First-principles data

According to HSE06 ΔSCF on r²SCAN geometries, zinc at the aluminum position in 2H-AlN (charge -1, atom: Al with 4 N at 1.84 to 1.91 Å, 3.1 Å from the defect) (remark: such values missed their lab check, which had only other elements) has a change in aluminum 2p binding energy from its perfect-crystal value of -0.64 eV.
At the PBEsol ΔSCF on r²SCAN geometries level, palladium at the aluminum position in corundum (Al2O3) (charge -3, atom: Al with 6 O at 1.85 to 1.97 Å, 3.3 Å from the defect) (remark: such values missed their lab check, which had only other elements) shows a change in aluminum 2p binding energy from its perfect-crystal value of -1.57 eV.